Computed values

[optB88-vdW] strontium iridium oxide (Sr2IrO3), (100)-cut slab, thickness t ≈ 7 Å (ordered-cell indices), Rh substitution at the outermost Ir sites: magnetic moment = 0.00 Bohr magnetons per atom
[DFT-r2SCAN] Sc2CoGa in Fm-3m, (110) surface, 6.8 Å film (remark: not the ground state): magnetic moment = 0.24 Bohr magnetons per atom
[HSEsol] orthorhombic Ni-Pd compound Ni4Pd in Immm, No. 71: magnetic moment = 0.73 Bohr magnetons per atom
[rVV10+SOC] trigonal MnTe2 (manganese ditelluride) in P-3m1, No. 164, two-dimensional crystal, 2L: magnetic moment = 0.96 Bohr magnetons per atom
[DFT-HSE06] Ga2V2O7 in C2/m, (010) surface, 8.5 Å film: magnetic moment = 0.18 Bohr magnetons per atom
[DFT-PBEsol] cubic Cr-Ir-Al compound CrIrAl2 in Fm-3m, No. 225: magnetic moment = 0.70 Bohr magnetons per atom
[HSEsol] Ag2Cr2TiSe6 in P-31m, (10-10) surface, 10.8 Å film: magnetic moment = 0.55 Bohr magnetons per atom
[DFT-HSE06] triclinic Mn-Au-Ag compound MnAu2Ag6 in P-1, No. 2: magnetic moment = 0.51 Bohr magnetons per atom
[DFT-r2SCAN] orthorhombic Co-Cu compound CoCu8 in Immm, No. 71: magnetic moment = 0.20 Bohr magnetons per atom
[DFT-HSE06] orthorhombic scandium manganese silicide (ScMnSi) in Pnma, No. 62: magnetic moment = 1.29 Bohr magnetons per atom
[DFT-PBEsol] trigonal cesium manganese vanadium chloride (CsMnVCl6) in P312, No. 149, (11-20) slab, 9.5 Å thin film: magnetic moment = 0.78 Bohr magnetons per atom
[DFT-HSE06] orthorhombic TlMnCl3 (thallium manganese chloride) in Pnma, No. 62, (010) slab, 5.6 Å thin film: magnetic moment = 1.00 Bohr magnetons per atom
[DFT-HSE06] Rh-Pt-Pd compound RhPtPd4, (001)-cut slab, thickness t ≈ 13 Å (ordered-cell indices), Ni substitution at the outermost Pd sites: magnetic moment = 0.69 Bohr magnetons per atom
[PBEsol+SOC] hexagonal La-Cr-Al compound La2CrAl3 in P63/mmc, No. 194: magnetic moment = 0.51 Bohr magnetons per atom
[LDA+U] triclinic CoSb2O3Br2 in P-1, No. 2, two-dimensional crystal, 1 ML (remark: not the ground state): magnetic moment = 0.38 Bohr magnetons per atom
[DFT-r2SCAN] rhombohedral gold cobalt sulfide (AuCoS2) in R-3m, No. 166, (10-10) slab, 3.8 Å thin film: magnetic moment = 0.19 Bohr magnetons per atom
[DFT-PBEsol] InVO4 (indium vanadate), (001)-cut slab, thickness ≈ 7 Å, Se substituted for the outermost O: magnetic moment = 0.11 Bohr magnetons per atom
[HSEsol] cubic ruthenium cobalt gallium germanide (RuCoGaGe) in F-43m, No. 216, (110) slab, 4.2 Å thin film (remark: doubtful): magnetic moment = 0.30 Bohr magnetons per atom
[BEEF-vdW] rhombohedral Mn-Fe-Ni compound MnFe2Ni2 in R-3m, No. 166: magnetic moment = 1.99 Bohr magnetons per atom
[TASK] rhombohedral Cr2Ti2CN3 (11-20) surface in R-3m, No. 166, 7.4 Å thin film: magnetic moment = 0.65 Bohr magnetons per atom
[DFT-r2SCAN] PtPd4Bi, (010) film, about 8 Å thick (on the ordered crystal's own axes), with Ni for the outermost Pd: magnetic moment = 0.31 Bohr magnetons per atom
[DFT (LDA)] Nb-Ni compound NbNi8, (100)-cut slab, t_film ≈ 11 Å, surface ∥ parent {110}_cubic (remark: doubtful: the smearing may have much effect on the result): magnetic moment = 0.12 Bohr magnetons per atom
[HSE03] monoclinic Co-Ag-Al compound Co2Ag3Al3 (010) surface in Cm, No. 8, 4.3 Å thin film: magnetic moment = 0.47 Bohr magnetons per atom
[DFT-HSE06] tetragonal Fe-Pt-Ni compound Fe2PtNi in I4/mmm, No. 139: magnetic moment = 1.87 Bohr magnetons per atom